Calculated properties

We ran LDA on the (110) surface of MnAuAg (space group I4mm) (7.1 Å film) and found that its E_vac − EF is 4.7 eV.